Simulation summary

Within r²SCAN, chalcopyrite CuAlTe₂ is found to have a formation energy from the elements of -0.43 eV per atom.

Within HSE06, Fe₂Co₂Al intermetallic in R-3m, No. 166 is found to have a formation energy from the elements of -0.39 eV per atom.

In₄Al₂AsPSb₄ in C2, No. 5 was studied in LAK (remark: doubtful: it includes the strain energy of another functional's geometry), where its formation energy from the elements equals -0.31 eV per atom.

ZnPtNi2N in P4/mmm was studied in MACE-MPA-0 (machine-learned potential), where its formation energy from the elements equals -0.01 eV per atom.

CdRu₂Al₃ intermetallic in P4/mmm, No. 123 was studied in PET-OMAD-S (machine-learned potential), where its formation energy from the elements equals -0.46 eV per atom.

PdSnF6 in R-3m was studied in HSE06 (remark: doubtful: it includes the strain energy of another functional's geometry), where its formation energy from the elements equals -1.66 eV per atom.

In3GaNP2As in Pm was studied in HSE06, where its formation energy from the elements equals -0.19 eV per atom.

CdNiC₂O₆ in R-3, No. 148 was studied in HSE06, where its formation energy from the elements equals -1.49 eV per atom.

Within LDA, Ag₃In intermetallic in I4/mmm, No. 139 is found to have a formation energy from the elements of -0.08 eV per atom.

the zirconium titanium nitride Zr₃TiN₄ in Pmm2, No. 25 was studied in mBEEF (remark: doubtful: it includes the strain energy of another functional's geometry), where its formation energy from the elements equals -1.75 eV per atom.

Zr₄P₃N in Pm-3m, No. 221 was studied in PET-OMAD-S (machine-learned potential), where its formation energy from the elements equals -1.34 eV per atom.

Rb3OI in Pm-3m was studied in revTPSS, where its formation energy from the elements equals -1.25 eV per atom.

the mercury zinc selenide Hg₃ZnSe₄ in I-42m, No. 121 was studied in r²SCAN, where its formation energy from the elements equals -0.40 eV per atom.

Within HSE06, the hafnium zirconium carbide Hf₃ZrC in Pm-3m, No. 221 is found to have a formation energy from the elements of -0.25 eV per atom.

Within PBEsol, Be₄IrGa intermetallic in F-43m, No. 216 is found to have a formation energy from the elements of -0.43 eV per atom.

the hafnium vanadium indium nitride HfVInN in P-3m1, No. 164 was studied in r²SCAN, where its formation energy from the elements equals -0.91 eV per atom.

AlYPd₂ intermetallic in P4/mmm, No. 123 was studied in HSE06, where its formation energy from the elements equals -0.96 eV per atom.

Within PBEsol, stannite Zn₂CuInS₄ in I-42m, No. 121 is found to have a formation energy from the elements of -0.66 eV per atom.

Within r²SCAN, LaIrGe in P-6m2 is found to have a formation energy from the elements of -0.87 eV per atom.

Within LAK, InGa₃P₂Sb₂ in P-4m2, No. 115 is found to have a formation energy from the elements of -0.35 eV per atom.

Within r²SCAN, SrCaRh2Ge2 in P4mm is found to have a formation energy from the elements of -0.78 eV per atom.

Y3AuZn2 in P-3m1 was studied in MACE-MPA-0 (machine-learned potential), where its formation energy from the elements equals -0.53 eV per atom.

Within r²SCAN, InGaPSb in Pmm2 is found to have a formation energy from the elements of -0.25 eV per atom.

Within PBEsol, the rubidium sodium lithium hydride Rb₂Na₃LiH₆ in C2, No. 5 is found to have a formation energy from the elements of -0.22 eV per atom.